Relaxed structures from a DFT study of Mn substituting for Ni at the (111) twin boundary in MnP-type NiSi

They can include metastable forms and reference structures, such as a clean host or a free molecule. Learned potentials proposed many of the starting structures, and made any amorphous part.

A periodic cell (MnNi119Si120, net moment 2.4 μB), relaxed in r2SCAN with the first 42 atoms held:
240
Lattice="10.3848 6.2326 0 -7.9396 6.2326 0 0 0 25.4229" pbc="T T T"
Ni 0.103 1.314 0
Ni -0.793 5.013 0
Ni 5.316 5.013 0
Ni -1.729 7.547 0
Ni 4.38 7.547 0
Ni 3.484 11.246 0
Si -4.029 7.242 1.133
Si 2.079 7.241 1.133
Si 8.188 7.241 1.133
Ni 2.18 2.553 1.3
Si -0.035 3.245 1.3
Si -2.482 4.264 1.333
Si 3.626 4.264 1.333
Ni 0.349 8.785 1.3
Ni 6.457 8.785 1.3
Si -1.867 9.478 1.3
Si 4.241 9.478 1.3
Si 1.794 10.497 1.333
Ni -4.705 5.041 1.553
Ni 1.403 5.041 1.553
Ni 7.512 5.041 1.553
Si -6.441 6.582 1.653
Si -0.333 6.581 1.653
Si 5.776 6.581 1.653
Si -6.441 6.582 23.769
Si -0.333 6.581 23.769
Si 5.776 6.581 23.769
Ni -4.705 5.041 23.87
Ni 1.403 5.041 23.87
Ni 7.512 5.041 23.87
Ni 2.18 2.553 24.123
Si -0.035 3.245 24.123
Si -2.482 4.264 24.09
Si 3.626 4.264 24.09
Ni 0.349 8.785 24.123
Ni 6.457 8.785 24.123
Si -1.867 9.478 24.123
Si 4.241 9.478 24.123
Si 1.794 10.497 24.09
Si -4.029 7.242 24.29
Si 2.079 7.241 24.29
Si 8.188 7.241 24.29
Ni -2.554 6.246 2.486
Ni 3.554 6.246 2.485
Ni 9.662 6.247 2.486
Ni -1.696 2.526 2.757
Ni -3.528 8.759 2.756
Ni 2.58 8.759 2.756
Si 2.139 2.176 3.505
Si 0.306 8.406 3.502
Si 6.415 8.407 3.503
Ni 0.426 3.694 3.675
Ni -1.406 9.927 3.67
Ni 4.704 9.927 3.671
Si -4.289 5.479 3.81
Si 1.82 5.477 3.81
Si 7.926 5.48 3.808
Si -1.825 4.497 3.889
Si 4.283 4.497 3.888
Si 2.452 10.731 3.885
Ni -6.52 6.242 4.001
Ni -0.413 6.24 4.002
Ni 5.695 6.241 4
Si -0.303 1.536 4.249
Si -2.134 7.767 4.245
Si 3.973 7.766 4.246
Ni -4.388 7.478 4.992
Ni 1.718 7.475 4.989
Ni 7.825 7.478 4.991
Ni -3.541 3.738 5.242
Ni 2.569 3.737 5.245
Ni 0.735 9.97 5.238
Si 0.314 3.433 5.964
Si -1.525 9.663 5.955
Si 4.587 9.662 5.956
Ni -1.396 4.96 6.177
Ni 4.709 4.96 6.174
Ni 2.882 11.195 6.166
Si -6.111 6.732 6.317
Si -0.002 6.723 6.318
Si 6.104 6.725 6.315
Si -3.651 5.729 6.394
Si 2.454 5.725 6.396
Si 8.564 5.727 6.39
Ni -0.427 1.261 6.535
Ni -2.258 7.494 6.53
Ni 3.848 7.492 6.532
Si 2.141 9.024 6.743
Si -2.135 2.792 6.752
Si 3.97 2.789 6.764
Ni 1.716 2.489 7.478
Ni -0.118 8.719 7.462
Ni 5.992 8.715 7.465
Ni -5.371 4.978 7.717
Ni 0.739 4.976 7.731
Ni 6.841 4.977 7.716
Si 2.752 10.911 8.445
Si -1.515 4.681 8.469
Si 4.577 4.687 8.46
Ni -3.242 6.21 8.711
Ni 2.86 6.215 8.707
Ni 8.968 6.21 8.701
Si 0 1.716 8.819
Si -1.844 7.966 8.807
Si 4.277 7.953 8.815
Si -5.474 6.978 8.898
Si 0.63 6.981 8.892
Si 6.741 6.975 8.9
Ni -2.246 2.525 9.041
Ni 2.026 8.761 9.027
Ni 3.84 2.544 9.06
Si -3.962 4.041 9.206
Si 0.317 10.279 9.204
Si 2.126 4.057 9.272
Ni 5.992 3.703 9.937
Ni 4.147 9.921 9.941
Ni -0.125 3.677 9.973
Ni -7.212 6.174 10.197
Ni -1.117 6.227 10.209
Ni 5.001 6.208 10.216
Si -3.317 5.85 11.059
Si 2.766 5.895 11.055
Si 8.889 5.879 11.053
Ni -5.041 7.374 11.142
Ni 1.036 7.448 11.146
Ni 7.148 7.413 11.157
Si 0.627 1.889 11.353
Si 4.373 2.937 11.394
Si -1.797 2.975 11.423
Ni -4.006 3.654 11.409
Si -1.171 8.205 11.378
Si 4.924 8.187 11.371
Si 2.489 9.222 11.404
Ni 0.275 9.917 11.41
Mn 2.091 3.659 11.628
Si -5.733 5.199 11.567
Si 6.478 5.217 11.571
Si 0.333 5.262 11.567
Ni -1.053 1.201 12.721
Ni -1.924 4.911 12.725
Ni 4.189 4.91 12.707
Ni -2.851 7.427 12.714
Ni 3.238 7.452 12.71
Ni 2.345 11.146 12.713
Si -5.742 5.218 13.835
Si 0.398 5.176 13.837
Si 6.479 5.214 13.838
Si 0.66 1.987 14.007
Si -1.787 2.977 14.021
Si 4.319 2.975 13.992
Ni -4.007 3.674 14.01
Si -1.171 8.187 14.05
Si 4.931 8.197 14.039
Si 2.481 9.211 14.01
Ni 0.269 9.899 14.01
Ni 2.131 3.66 14.118
Ni -5.068 7.416 14.247
Ni 1.05 7.402 14.251
Ni 7.151 7.415 14.267
Si -3.33 5.875 14.367
Si 2.79 5.874 14.371
Si 8.883 5.868 14.369
Ni -7.218 6.225 15.179
Ni -1.095 6.201 15.187
Ni 5.004 6.213 15.192
Ni -0.134 3.7 15.487
Ni 5.976 3.697 15.464
Ni 4.145 9.935 15.463
Si -3.97 4.051 16.214
Si 0.31 10.283 16.213
Si 2.141 4.07 16.283
Ni -2.256 2.533 16.385
Ni 3.841 2.543 16.366
Ni 2.021 8.764 16.38
Si -5.484 6.984 16.51
Si 0.627 6.977 16.514
Si 6.737 6.979 16.521
Si -0.001 1.727 16.598
Si -1.844 7.957 16.594
Si 4.274 7.966 16.598
Ni -3.253 6.218 16.71
Ni 2.862 6.231 16.728
Ni 8.97 6.218 16.711
Si -1.53 4.696 16.962
Si 4.589 4.699 16.961
Si 2.753 10.928 16.952
Ni -5.381 4.983 17.7
Ni 0.719 4.992 17.728
Ni 6.84 4.982 17.703
Ni -0.125 8.72 17.947
Ni 1.707 2.483 17.973
Ni 5.991 8.72 17.953
Si -2.137 2.795 18.672
Si 3.968 2.797 18.659
Si 2.138 9.026 18.666
Ni -0.432 1.264 18.887
Ni -2.264 7.497 18.883
Ni 3.848 7.501 18.888
Si -3.658 5.732 19.025
Si 2.455 5.737 19.038
Si 8.561 5.732 19.027
Si -6.118 6.724 19.108
Si -0.012 6.739 19.113
Si 6.102 6.73 19.108
Ni 2.874 11.195 19.245
Ni -1.403 4.967 19.252
Ni 4.71 4.964 19.252
Si 0.301 3.433 19.475
Si -1.526 9.664 19.462
Si 4.584 9.668 19.464
Ni -3.543 3.742 20.18
Ni 2.567 3.742 20.183
Ni 0.733 9.973 20.176
Ni -4.395 7.481 20.425
Ni 1.716 7.483 20.435
Ni 7.824 7.479 20.433
Si -0.306 1.534 21.177
Si -2.138 7.768 21.172
Si 3.973 7.771 21.175
Ni -6.522 6.242 21.422
Ni -0.415 6.244 21.423
Ni 5.695 6.244 21.421
Si -1.826 4.499 21.536
Si 4.283 4.501 21.536
Si 2.451 10.73 21.532
Si -4.291 5.483 21.612
Si 1.817 5.482 21.616
Si 7.925 5.48 21.613
Ni -1.409 9.928 21.748
Ni 0.425 3.695 21.757
Ni 4.702 9.929 21.752
Si 2.137 2.175 21.92
Si 0.304 8.412 21.921
Si 6.414 8.41 21.92
Ni -1.698 2.527 22.667
Ni -3.53 8.76 22.664
Ni 2.579 8.761 22.667
Ni -2.555 6.248 22.936
Ni 3.554 6.248 22.937
Ni 9.661 6.246 22.936

A periodic cell (MnNi119Si120, net moment 2.5 μB), relaxed in r2SCAN with the first 42 atoms held:
240
Lattice="10.3848 6.2326 0 -7.9396 6.2326 0 0 0 25.4229" pbc="T T T"
Ni 0.103 1.314 0
Ni -0.793 5.013 0
Ni 5.316 5.013 0
Ni -1.729 7.547 0
Ni 4.38 7.547 0
Ni 3.484 11.246 0
Si -4.029 7.242 1.133
Si 2.079 7.241 1.133
Si 8.188 7.241 1.133
Ni 2.18 2.553 1.3
Si -0.035 3.245 1.3
Si -2.482 4.264 1.333
Si 3.626 4.264 1.333
Ni 0.349 8.785 1.3
Ni 6.457 8.785 1.3
Si -1.867 9.478 1.3
Si 4.241 9.478 1.3
Si 1.794 10.497 1.333
Ni -4.705 5.041 1.553
Ni 1.403 5.041 1.553
Ni 7.512 5.041 1.553
Si -6.441 6.582 1.653
Si -0.333 6.581 1.653
Si 5.776 6.581 1.653
Si -6.441 6.582 23.769
Si -0.333 6.581 23.769
Si 5.776 6.581 23.769
Ni -4.705 5.041 23.87
Ni 1.403 5.041 23.87
Ni 7.512 5.041 23.87
Ni 2.18 2.553 24.123
Si -0.035 3.245 24.123
Si -2.482 4.264 24.09
Si 3.626 4.264 24.09
Ni 0.349 8.785 24.123
Ni 6.457 8.785 24.123
Si -1.867 9.478 24.123
Si 4.241 9.478 24.123
Si 1.794 10.497 24.09
Si -4.029 7.242 24.29
Si 2.079 7.241 24.29
Si 8.188 7.241 24.29
Ni -2.554 6.247 2.485
Ni 3.554 6.247 2.484
Ni 9.662 6.247 2.486
Ni -1.696 2.528 2.757
Ni -3.529 8.76 2.756
Ni 2.579 8.759 2.756
Si 2.136 2.176 3.502
Si 0.307 8.409 3.503
Si 6.414 8.408 3.502
Ni 0.425 3.696 3.671
Ni -1.406 9.928 3.671
Ni 4.701 9.927 3.669
Si -4.29 5.479 3.807
Si 1.818 5.481 3.809
Si 7.927 5.48 3.808
Si -1.824 4.499 3.89
Si 4.283 4.499 3.885
Si 2.451 10.73 3.886
Ni -6.522 6.242 3.999
Ni -0.414 6.244 4.004
Ni 5.695 6.242 3.999
Si -0.303 1.537 4.248
Si -2.135 7.769 4.245
Si 3.971 7.766 4.247
Ni -4.39 7.48 4.988
Ni 1.716 7.478 4.992
Ni 7.827 7.48 4.988
Ni -3.54 3.738 5.239
Ni 2.569 3.738 5.238
Ni 0.735 9.973 5.242
Si 0.308 3.436 5.957
Si -1.523 9.662 5.957
Si 4.584 9.663 5.953
Ni -1.4 4.966 6.182
Ni 4.71 4.961 6.17
Ni 2.878 11.195 6.169
Si -6.114 6.73 6.312
Si -0.002 6.729 6.322
Si 6.104 6.727 6.311
Si -3.657 5.73 6.381
Si 2.454 5.727 6.393
Si 8.565 5.733 6.39
Ni -0.428 1.267 6.536
Ni -2.258 7.494 6.532
Ni 3.846 7.494 6.535
Si -2.135 2.797 6.753
Si 3.973 2.793 6.752
Si 2.139 9.025 6.751
Ni 1.717 2.489 7.461
Ni -0.12 8.718 7.471
Ni 5.989 8.717 7.462
Ni -5.378 4.978 7.708
Ni 0.731 4.98 7.72
Ni 6.842 4.982 7.711
Si -1.51 4.702 8.48
Si 4.58 4.692 8.454
Si 2.756 10.922 8.457
Ni -3.241 6.212 8.679
Ni 2.853 6.213 8.711
Ni 8.979 6.223 8.7
Si 0.004 1.736 8.821
Si -1.84 7.968 8.824
Si 4.272 7.952 8.816
Si -5.47 6.979 8.889
Si 0.611 6.975 8.919
Si 6.743 6.977 8.895
Ni -2.249 2.529 9.036
Ni 3.854 2.534 9.041
Ni 2.022 8.76 9.033
Si -3.966 4.04 9.19
Si 2.137 4.047 9.207
Si 0.319 10.292 9.199
Ni 5.985 3.718 9.94
Ni 4.147 9.923 9.941
Ni -0.132 3.7 9.967
Ni -7.197 6.216 10.214
Ni 5.008 6.205 10.213
Ni -1.141 6.245 10.284
Si -3.356 5.796 10.987
Si 8.901 5.887 11.044
Si 2.785 5.879 11.056
Ni -5.046 7.397 11.164
Ni 1.054 7.424 11.155
Ni 7.153 7.408 11.152
Si 0.667 1.957 11.379
Si -1.79 2.958 11.414
Si 4.336 2.99 11.428
Ni -4.02 3.639 11.393
Ni 2.112 3.67 11.408
Si 4.921 8.173 11.374
Si -1.15 8.251 11.392
Si 2.494 9.217 11.408
Ni 0.297 9.93 11.404
Si -5.751 5.195 11.579
Si 0.375 5.223 11.582
Si 6.484 5.219 11.577
Ni -1.02 1.198 12.712
Ni -1.974 4.86 12.711
Ni 4.18 4.942 12.71
Mn -2.866 7.336 12.712
Ni 3.231 7.449 12.711
Ni 2.353 11.148 12.71
Si -5.752 5.194 13.843
Si 0.375 5.223 13.841
Si 6.483 5.219 13.846
Si 0.668 1.955 14.043
Si -1.79 2.958 14.009
Si 4.336 2.99 13.995
Ni -4.021 3.637 14.029
Ni 2.113 3.669 14.015
Si -1.149 8.249 14.03
Si 4.921 8.172 14.049
Si 2.494 9.218 14.014
Ni 0.297 9.929 14.019
Ni -5.045 7.396 14.259
Ni 1.055 7.423 14.268
Ni 7.154 7.408 14.272
Si -3.355 5.795 14.436
Si 2.787 5.879 14.366
Si 8.902 5.886 14.378
Ni -1.141 6.244 15.139
Ni -7.196 6.215 15.21
Ni 5.009 6.205 15.212
Ni -0.131 3.7 15.455
Ni 5.986 3.717 15.482
Ni 4.148 9.922 15.481
Si -3.965 4.039 16.233
Si 2.137 4.047 16.216
Si 0.32 10.291 16.223
Ni -2.248 2.529 16.386
Ni 3.854 2.534 16.381
Ni 2.022 8.76 16.388
Si -5.47 6.979 16.534
Si 0.611 6.975 16.504
Si 6.744 6.977 16.528
Si 0.004 1.735 16.603
Si -1.841 7.967 16.599
Si 4.272 7.951 16.607
Ni -3.241 6.211 16.744
Ni 2.853 6.213 16.711
Ni 8.979 6.223 16.723
Si -1.509 4.701 16.942
Si 4.581 4.691 16.968
Si 2.756 10.92 16.965
Ni -5.378 4.978 17.714
Ni 0.732 4.98 17.703
Ni 6.843 4.982 17.712
Ni 1.718 2.488 17.962
Ni -0.12 8.717 17.953
Ni 5.989 8.716 17.962
Si -2.135 2.796 18.67
Si 3.974 2.792 18.671
Si 2.14 9.024 18.671
Ni -0.428 1.267 18.888
Ni -2.258 7.494 18.891
Ni 3.846 7.493 18.889
Si -3.657 5.729 19.042
Si 2.455 5.726 19.029
Si 8.565 5.733 19.033
Si -6.114 6.729 19.111
Si -0.002 6.728 19.1
Si 6.104 6.727 19.112
Ni -1.399 4.966 19.241
Ni 4.711 4.961 19.253
Ni 2.878 11.194 19.253
Si 0.309 3.436 19.467
Si -1.523 9.662 19.466
Si 4.584 9.662 19.471
Ni -3.539 3.738 20.183
Ni 2.569 3.738 20.184
Ni 0.736 9.973 20.18
Ni -4.391 7.479 20.435
Ni 1.716 7.477 20.43
Ni 7.827 7.479 20.435
Si -0.303 1.537 21.175
Si -2.135 7.769 21.178
Si 3.971 7.767 21.177
Ni -6.521 6.242 21.424
Ni -0.413 6.243 21.418
Ni 5.696 6.242 21.423
Si -1.823 4.499 21.532
Si 4.284 4.499 21.538
Si 2.452 10.73 21.536
Si -4.29 5.478 21.616
Si 1.819 5.48 21.614
Si 7.927 5.48 21.615
Ni 0.426 3.696 21.753
Ni -1.405 9.928 21.753
Ni 4.702 9.926 21.755
Si 2.137 2.175 21.922
Si 0.307 8.409 21.92
Si 6.414 8.408 21.921
Ni -1.697 2.528 22.666
Ni -3.529 8.76 22.667
Ni 2.579 8.759 22.667
Ni -2.554 6.247 22.937
Ni 3.554 6.247 22.938
Ni 9.662 6.247 22.936

A periodic cell (MnNi119Si120, net moment 3.1 μB), relaxed in r2SCAN with the first 42 atoms held:
240
Lattice="10.3848 6.2326 0 -7.9396 6.2326 0 0 0 25.4229" pbc="T T T"
Ni 0.103 1.314 0
Ni -0.793 5.013 0
Ni 5.316 5.013 0
Ni -1.729 7.547 0
Ni 4.38 7.547 0
Ni 3.484 11.246 0
Si -4.029 7.242 1.133
Si 2.079 7.241 1.133
Si 8.188 7.241 1.133
Ni 2.18 2.553 1.3
Si -0.035 3.245 1.3
Si -2.482 4.264 1.333
Si 3.626 4.264 1.333
Ni 0.349 8.785 1.3
Ni 6.457 8.785 1.3
Si -1.867 9.478 1.3
Si 4.241 9.478 1.3
Si 1.794 10.497 1.333
Ni -4.705 5.041 1.553
Ni 1.403 5.041 1.553
Ni 7.512 5.041 1.553
Si -6.441 6.582 1.653
Si -0.333 6.581 1.653
Si 5.776 6.581 1.653
Si -6.441 6.582 23.769
Si -0.333 6.581 23.769
Si 5.776 6.581 23.769
Ni -4.705 5.041 23.87
Ni 1.403 5.041 23.87
Ni 7.512 5.041 23.87
Ni 2.18 2.553 24.123
Si -0.035 3.245 24.123
Si -2.482 4.264 24.09
Si 3.626 4.264 24.09
Ni 0.349 8.785 24.123
Ni 6.457 8.785 24.123
Si -1.867 9.478 24.123
Si 4.241 9.478 24.123
Si 1.794 10.497 24.09
Si -4.029 7.242 24.29
Si 2.079 7.241 24.29
Si 8.188 7.241 24.29
Ni -2.555 6.246 2.486
Ni 3.553 6.246 2.486
Ni 9.661 6.247 2.488
Ni -1.697 2.526 2.757
Ni -3.528 8.758 2.758
Ni 2.579 8.759 2.756
Si 2.138 2.174 3.504
Si 0.305 8.407 3.503
Si 6.413 8.407 3.503
Ni 0.426 3.693 3.671
Ni -1.406 9.926 3.673
Ni 4.701 9.927 3.671
Si -4.29 5.48 3.81
Si 1.818 5.478 3.809
Si 7.925 5.48 3.81
Si -1.826 4.497 3.887
Si 4.281 4.496 3.887
Si 2.45 10.73 3.887
Ni -6.522 6.242 4.003
Ni -0.414 6.241 4.002
Ni 5.693 6.241 4
Si -0.305 1.535 4.25
Si -2.136 7.765 4.25
Si 3.971 7.767 4.245
Ni -4.391 7.476 4.994
Ni 1.715 7.476 4.991
Ni 7.822 7.477 4.992
Ni -3.543 3.738 5.241
Ni 2.567 3.735 5.243
Ni 0.734 9.971 5.241
Si 0.309 3.433 5.957
Si -1.525 9.662 5.958
Si 4.581 9.662 5.955
Ni -1.4 4.962 6.172
Ni 4.705 4.957 6.171
Ni 2.874 11.195 6.171
Si -6.113 6.727 6.321
Si -0.007 6.727 6.317
Si 6.101 6.721 6.314
Si -3.654 5.727 6.4
Si 2.447 5.725 6.393
Si 8.562 5.73 6.397
Ni -0.43 1.264 6.538
Ni -2.263 7.492 6.54
Ni 3.843 7.49 6.531
Si -2.139 2.793 6.75
Si 3.969 2.788 6.76
Si 2.139 9.027 6.751
Ni 1.712 2.486 7.469
Ni -0.122 8.717 7.469
Ni 5.986 8.714 7.462
Ni -5.38 4.975 7.714
Ni 0.726 4.979 7.724
Ni 6.841 4.975 7.72
Si -1.543 4.703 8.457
Si 4.577 4.678 8.454
Si 2.754 10.932 8.463
Ni -3.265 6.22 8.738
Ni 2.855 6.205 8.706
Ni 8.977 6.221 8.717
Si -0.007 1.743 8.819
Si 4.274 7.932 8.808
Si -1.842 7.958 8.824
Si -5.488 6.974 8.901
Si 0.626 6.978 8.904
Si 6.74 6.972 8.896
Ni -2.264 2.532 9.032
Ni 2.023 8.761 9.033
Ni 3.844 2.525 9.057
Si -3.971 4.047 9.203
Si 2.132 4.042 9.22
Si 0.318 10.283 9.207
Ni -0.155 3.723 9.948
Ni 5.99 3.706 9.937
Ni 4.149 9.896 9.917
Ni -7.209 6.242 10.238
Ni -1.118 6.217 10.226
Ni 5.004 6.189 10.211
Si -3.333 5.83 11.083
Si 2.774 5.897 11.058
Si 8.894 5.875 11.062
Ni 7.151 7.4 11.149
Ni 1.041 7.436 11.157
Si 0.557 2.03 11.362
Si -1.811 2.983 11.414
Si 4.345 3.07 11.413
Ni -4.011 3.621 11.401
Ni 2.076 3.721 11.427
Si -1.172 8.205 11.371
Si 4.921 8.158 11.368
Si 2.491 9.22 11.406
Ni 0.28 9.911 11.415
Mn -5.124 7.419 11.457
Si -5.78 5.097 11.572
Si 0.355 5.246 11.579
Si 6.483 5.212 11.577
Ni -1.061 1.221 12.722
Ni -1.923 4.912 12.721
Ni 4.183 4.95 12.729
Ni -2.849 7.461 12.707
Ni 3.235 7.457 12.718
Ni 2.355 11.142 12.724
Si 0.372 5.215 13.844
Si 6.482 5.229 13.845
Si -5.744 5.253 13.835
Si 0.662 1.954 14.036
Si -1.802 2.99 14.026
Si 4.322 2.995 14.005
Ni -4.022 3.695 13.997
Ni 2.104 3.672 14.012
Si -1.168 8.207 14.043
Si 4.929 8.209 14.044
Si 2.481 9.215 14.022
Ni 0.272 9.917 14.015
Ni -5.041 7.428 14.269
Ni 1.044 7.42 14.264
Ni 7.147 7.428 14.268
Si -3.32 5.883 14.357
Si 2.777 5.883 14.373
Si 8.89 5.887 14.373
Ni -7.215 6.213 15.21
Ni -1.103 6.22 15.196
Ni 5.002 6.222 15.194
Ni -0.13 3.702 15.47
Ni 5.981 3.708 15.468
Ni 4.146 9.945 15.47
Si -3.966 4.051 16.208
Si 2.141 4.054 16.216
Si 0.312 10.288 16.219
Ni -2.25 2.534 16.39
Ni 3.855 2.536 16.377
Ni 2.024 8.768 16.387
Si -5.484 6.986 16.533
Si 0.631 6.984 16.522
Si 6.737 6.984 16.522
Si -0.001 1.731 16.599
Si -1.833 7.97 16.6
Si 4.272 7.969 16.599
Ni -3.248 6.224 16.702
Ni 2.863 6.221 16.715
Ni 8.968 6.221 16.72
Si -1.525 4.697 16.957
Si 4.586 4.695 16.959
Si 2.753 10.927 16.966
Ni -5.373 4.985 17.703
Ni 0.73 4.985 17.703
Ni 6.84 4.987 17.705
Ni 1.712 2.493 17.958
Ni -0.117 8.723 17.957
Ni 5.99 8.725 17.953
Si -2.136 2.798 18.673
Si 3.971 2.798 18.667
Si 2.141 9.03 18.673
Ni -0.43 1.267 18.887
Ni -2.261 7.5 18.884
Ni 3.847 7.499 18.886
Si -3.653 5.735 19.026
Si 2.453 5.733 19.028
Si 8.562 5.733 19.031
Si -6.114 6.732 19.107
Si -0.006 6.732 19.107
Si 6.102 6.734 19.107
Ni -1.401 4.968 19.247
Ni 4.709 4.967 19.247
Ni 2.878 11.2 19.253
Si 0.306 3.438 19.467
Si -1.524 9.669 19.465
Si 4.584 9.668 19.464
Ni -3.542 3.743 20.18
Ni 2.567 3.743 20.18
Ni 0.735 9.975 20.182
Ni -4.391 7.481 20.431
Ni 1.716 7.48 20.432
Ni 7.825 7.481 20.434
Si -0.304 1.538 21.175
Si -2.136 7.77 21.173
Si 3.972 7.77 21.174
Ni -6.521 6.245 21.422
Ni -0.413 6.244 21.421
Ni 5.695 6.245 21.421
Si -1.825 4.5 21.533
Si 4.283 4.5 21.534
Si 2.452 10.732 21.536
Si -4.29 5.483 21.614
Si 1.819 5.482 21.613
Si 7.926 5.482 21.615
Ni 0.426 3.697 21.753
Ni -1.407 9.93 21.751
Ni 4.702 9.93 21.751
Si 2.138 2.178 21.92
Si 0.305 8.41 21.921
Si 6.413 8.411 21.92
Ni -1.697 2.528 22.666
Ni -3.528 8.76 22.665
Ni 2.58 8.76 22.667
Ni -2.554 6.248 22.937
Ni 3.554 6.248 22.936
Ni 9.662 6.248 22.936
